Simulation summary

r2SCAN+rVV10//rev-vdW-DF2 predicts that the reaction N(CH3)2* → CH3NCH2* + H* on Al-terminated Al3Ta(110) (remark: not checked against measurements) has a reaction energy (each species adsorbed separately) of 1.06 eV. r2SCAN ΔSCF predicts that a Ga atom (neighbours O at 1.93, 1.97, 1.98 and 2.00 Å; H at 1.62 Å; nearest metal Ga at 2.99 Å; 1.62 Å from the defect) at an O vacancy holding one H (charge -1; as H on metal; the missing O was bonded to 3 Ga; nearest metals Ga at 1.6 Å, In at 1.8 Å, Ga at 2.1 Å, Ga at 3.1 Å and Ga at 3.4 Å) in amorphous In-Ga oxide (In:Ga = 1:5) (remark: not checked against measurements; a learned potential made the glass; metals trap two of the electrons, and in HSE06 such forms are almost never as stable as charge +1; without the cell's charged background, about 0.2 eV higher per unit of positive charge) has a core-level Ga 2p binding-energy shift (relative to its element's mean in the defect-free film) of 0.11 eV. PBE0-D3(BJ)/SMD//B3LYP-D4 predicts that the reaction of HF with Si(OH)3(CH2SiH3) in water to give SiH3(CH3) and SiF(OH)3 (solutes in molecular (undissociated) form, 1 M in pure water, implicit solvation only) (remark: checked against only a few measurements; the continuum hydrates HF too weakly) has a Gibbs energy of reaction at 25 °C of -123.0 kJ/mol. RPBE//r2SCAN+rVV10 gives the reaction N-H* + Hf(NMe2)4 → N-Hf(NMe2)3* + HNMe2 (first ligand exchange) on AlN(10-10), with one NH2 on each top Al and one H on each top N (0.93 nm² cell) (remark: not checked against measurements) an adsorption energy before reaction (negative if bound) of 1.23 eV, a reaction energy (from the separated reactants to the separated products) of 0.73 eV, a reaction energy (from the separated reactants to the separated products, at the best site found) of 0.56 eV, a reaction energy (from the separated reactants to the adsorbed products, before desorption) of 1.49 eV and a desorption energy of the gaseous product of -0.76 eV. rev-vdW-DF2 predicts that the reaction CH2NH2* → CH2NH* + H* on Si-terminated TiSi(210) (axes b < c < a) (remark: this method missed its lab check) has an activation barrier from the adsorbed reactant of 1.10 eV. HSE06 on r2SCAN geometries predicts that an In atom (bonded to 5 O; 3.47 Å from the defect) at an O vacancy (charge +2; the missing O was bonded to 2 In, 1 Ga and 1 Zn; nearest metals Zn at 2.0 Å, Ga at 2.4 Å, In at 2.4 Å, In at 2.4 Å and Zn at 3.2 Å) in amorphous 2:1:2 indium-gallium-zinc oxide (remark: such values missed their lab check, which had only other elements; a learned potential made the glass; includes a lasting rearrangement of the glass) has a quadrupole coupling C_Q of ¹¹⁵In of 417 MHz. rev-vdW-DF2//r2SCAN+rVV10 predicts that the reaction C2F3O2* + H* → CF3COOH at a full inhibitor layer of CF3COOH (bound by CF3COOH + OH* → C2O2F3* + H2O; 3.6 per nm²) on amorphous Al2O3 with 7.2 OH per nm² (1.11 nm² cell) (remark: r2SCAN+rVV10 missed its lab check on layers' densities and losses; one patch of a glass that a learned potential made; the slab has a lower form) has an activation barrier of 0.82 eV, a reaction energy (to the adsorbed products) of 0.72 eV, a reaction energy (to the separated products) of 1.46 eV and a desorption energy of the gaseous product of 0.75 eV. r2SCAN with spin–orbit coupling + Boltzmann transport with a constant relaxation time predicts that Ta3Ru5B2 (space group P4/mbm) (crystal structure from r2SCAN) (remark: the same calculation in r2SCAN missed its lab check on Hall coefficients for a constant mean free path; so anisotropic that a polycrystal's value can lie far from the mean) has an ordinary weak-field Hall coefficient at 295 K (negative if electron-like) (field along a) of -8.43 ×10⁻¹⁰ m³/C, an ordinary weak-field Hall coefficient at 295 K (negative if electron-like) (field along c) of 27.9 ×10⁻¹⁰ m³/C and an ordinary weak-field Hall coefficient at 295 K (negative if electron-like) (averaged over directions) of 3.69 ×10⁻¹⁰ m³/C. ωB97M-V/SMD//B3LYP-D4 predicts that the first intermediate in the aqueous cleavage of the Si-O bond of Si(OSiH3)(OH)2-OSiH3 (a cluster model of SiO2) by H3PO4 with H3O⁺ (3 further explicit waters, etchant at 1 mol/L, its parts already together, associative path; at this point: adduct) has a Si-O Wiberg bond order (bond to the leaving group) of 0.65, an intrinsic atomic orbital charge on the central Si of 1.88 e and an intrinsic atomic orbital charge on the leaving O of -1.00 e. transition-state theory on HSE06-D3(BJ)//r2SCAN+rVV10 gives the reaction O-H* + RuCp2 → O-Ru(C5H5)* + CpH (RuCp2 = bis(cyclopentadienyl)ruthenium) at a full inhibitor layer of trimethoxy(propyl)silane (bound by Si(nPr)(OMe)3 + H* → SiC5H13O2* + CH4O; 2.8 per nm²) on amorphous SiO2 with 4.1 OH per nm² (1.45 nm² cell, gas at 10 Pa) (remark: not checked against measurements; from a constrained structure, not a true saddle; one patch of a glass that a learned potential made; the final products' energy is unknown; the slab has a lower form; with estimated vibrations) a log10 of the net rate per site in s⁻¹, ignoring competing reactions (150 °C) of -65.5, a log10 of the net rate per site in s⁻¹, ignoring competing reactions (250 °C) of -53.2 and a log10 of the net rate per site in s⁻¹, ignoring competing reactions (350 °C) of -44.7. RPBE//rev-vdW-DF2 gives the reaction SiH2OH* → SiHOH* + H* on Si-terminated hexagonal MoSi2(10-11) (remark: the surface itself rearranges; no saddle was found on the path) an energy of the proposed path's top above the adsorbed reactant of 0.03 eV. r2SCAN+rVV10 predicts that bis(ethylbenzene)molybdenum adsorbed on a full inhibitor layer of (dimethylamino)trimethylsilane (bound by SiMe3(NMe2) → SiC5H14N* + ½ H2; 2.0 per nm²) on bare W(110) slab (supercell area of 1.48 nm²) (remark: not checked against measurements; a structure isn't fully relaxed) has a molecular adsorption energy (negative if bound) of -0.77 eV. binary-encounter-Bethe (BEB) theory on Hartree-Fock orbitals with an ωB97M-V threshold gives gaseous InMe(PH3) (name: methyl(phosphine)indium) (remark: not checked against measurements) an electron-impact ionization rate coefficient (Maxwellian electrons, kT = 2 eV) of 1.2e-15 m³/s, an electron-impact ionization rate coefficient (Maxwellian electrons, kT = 3 eV) of 6.1e-15 m³/s, an electron-impact ionization rate coefficient (Maxwellian electrons, kT = 5 eV) of 2.7e-14 m³/s and an electron-impact ionization rate coefficient (Maxwellian electrons, kT = 10 eV) of 1.1e-13 m³/s. transition-state theory on optB88-vdW//r2SCAN+rVV10 predicts that tris(dimethylamino)silane adsorbed on a full inhibitor layer of aniline (bound by aniline → C6H6N* + ½ H2; 1.9 per nm²), less one molecule per cell, on bare Ru(0001) (1.57 nm² cell) (remark: not checked against measurements; with estimated vibrations) has a Arrhenius activation energy of molecular desorption (250 °C) of 1.24 eV, a log10 of the rate constant of molecular desorption in s⁻¹ (150 °C) of 6.2, a log10 of the rate constant of molecular desorption in s⁻¹ (250 °C) of 9.0 and a log10 of the rate constant of molecular desorption in s⁻¹ (350 °C) of 10.9. hybrid DFT (HSE06) predicts that C on O's site in monoclinic ZrO2 (space group P21/c) (charge +2, spin 1, on the O site with 3 Zr at a mean 2.09 Å, about C1 symmetry, nucleus: O with 1 C at 1.32 Å and 2 Zr at 2.19 to 2.23 Å, 1.32 Å from the atom with the most spin) (remark: this charge is never the stable one; the ground state is unsure) has a principal ¹⁷O hyperfine value (smallest in size) of 8.41 MHz, a principal ¹⁷O hyperfine value (middle in size) of -14.6 MHz, a principal ¹⁷O hyperfine value (largest in size) of -33.7 MHz and a core-polarization part of the isotropic ¹⁷O hyperfine coupling of 17.1 MHz. r2SCAN+rVV10 gives an unsupported (011) nanosheet comprising 8 cationic layers of orthorhombic Pca21-HfO2 (bare surfaces, in-plane lattice vectors optimized, as-cleaved areas, polar c-axis, faces assigned from the as-cleaved polarization) (remark: not checked against measurements; the film left that phase as it relaxed, and what it became depends on the search; the k-mesh can miss a band edge) an ionisation energy (polarization's positive face) of 6.87 eV, an ionisation energy (polarization's negative face) of 6.87 eV, an electron affinity (polarization's positive face) of 2.17 eV, an electron affinity (polarization's negative face) of 2.17 eV and a theoretical band gap (counting any surface states) of 4.70 eV.